According to r²SCAN, NdNiSb2 in P4/nmm (remark: 4f levels left out) has a bandgap calculated with spin–orbit coupling (SOC) of 0.00 eV.
According to r²SCAN+rVV10, Ta2RuTe4 in P-1 has a bandgap calculated with spin–orbit coupling (SOC) of 0.00 eV.
According to HSE06, K3HgO in P21/m has a bandgap calculated with spin–orbit coupling (SOC) of 0.00 eV.
At the r²SCAN level, LaIr4B4 in P42/n shows a bandgap calculated with spin–orbit coupling (SOC) of 0.00 eV.
At the r²SCAN+rVV10 level, La5Ge2Sb2 in Cmce shows a bandgap calculated with spin–orbit coupling (SOC) of 0.00 eV.
At the r²SCAN level, Y2Pt4InSn3 in P-4m2 shows a bandgap calculated with spin–orbit coupling (SOC) of 0.00 eV.
According to HSE06, PdPtAuIn in Pmmm has a bandgap calculated with spin–orbit coupling (SOC) of 0.00 eV.
According to r²SCAN, Fe5IrSi2 in P-4m2 has a bandgap calculated with spin–orbit coupling (SOC) of 0.00 eV.
According to r²SCAN+rVV10, In2Te in Cmcm has a bandgap calculated with spin–orbit coupling (SOC) of 0.00 eV.
At the HSE06 level, Cu4CdZnSn2S8 in P-42m shows a bandgap calculated with spin–orbit coupling (SOC) of 1.13 eV.
According to r²SCAN, RhPtZn3Sn2 in P63/mmc has a bandgap calculated with spin–orbit coupling (SOC) of 0.00 eV.
According to r²SCAN, KSr3PtO6 in R-3c has a bandgap calculated with spin–orbit coupling (SOC) of 0.00 eV.
At the r²SCAN+rVV10 level, Na2TlCeSe4 in P2/m shows a bandgap calculated with spin–orbit coupling (SOC) of 0.00 eV.
At the r²SCAN level, RuPd3Pt12 in P4/mmm shows a bandgap calculated with spin–orbit coupling (SOC) of 0.00 eV.
According to r²SCAN, TaV2Ir in P42/mmc has a bandgap calculated with spin–orbit coupling (SOC) of 0.00 eV.
According to r²SCAN, Sr2Ni4BiSb3 in P-4m2 has a bandgap calculated with spin–orbit coupling (SOC) of 0.00 eV.
According to r²SCAN+rVV10, BaIrSb2 in Cmcm has a bandgap calculated with spin–orbit coupling (SOC) of 0.00 eV.
At the r²SCAN level, Ag4TeS4 in I4/m shows a bandgap calculated with spin–orbit coupling (SOC) of 0.00 eV.
At the r²SCAN level, CoPd2Sn6 in P21/c shows a bandgap calculated with spin–orbit coupling (SOC) of 0.00 eV.
According to r²SCAN, La2TiAu3Ge4 in P-4m2 has a bandgap calculated with spin–orbit coupling (SOC) of 0.00 eV.
At the r²SCAN level, MgRuPtGa in F-43m shows a bandgap calculated with spin–orbit coupling (SOC) of 0.00 eV.
At the HSE06 level, LaAuSe in P4/nmm shows a bandgap calculated with spin–orbit coupling (SOC) of 0.00 eV.
According to r²SCAN, Sc3Pt in Pnma has a bandgap calculated with spin–orbit coupling (SOC) of 0.00 eV.
According to r²SCAN, Sc2AgAuSn2 in Pm has a bandgap calculated with spin–orbit coupling (SOC) of 0.00 eV.
According to r²SCAN, MgHf5Ir6 in Immm has a bandgap calculated with spin–orbit coupling (SOC) of 0.00 eV.
At the r²SCAN level, NbWCr2 in Fm-3m shows a bandgap calculated with spin–orbit coupling (SOC) of 0.00 eV.
According to r²SCAN, Pd6Cu2Sn in C2/m has a bandgap calculated with spin–orbit coupling (SOC) of 0.00 eV.
At the HSE06 level, ScTi2TaN4 in P2/m shows a bandgap calculated with spin–orbit coupling (SOC) of 0.00 eV.
At the r²SCAN level, CaIr4Ge6 in I-42m shows a bandgap calculated with spin–orbit coupling (SOC) of 0.00 eV.
According to HSE06, K4Pa3TaN8 in R-3m has a bandgap calculated with spin–orbit coupling (SOC) of 2.30 eV.
According to r²SCAN, Hf2ZnIn in P4/mmm has a bandgap calculated with spin–orbit coupling (SOC) of 0.00 eV.
At the HSE06 level, TlTaS2 in P63/mmc shows a bandgap calculated with spin–orbit coupling (SOC) of 0.00 eV.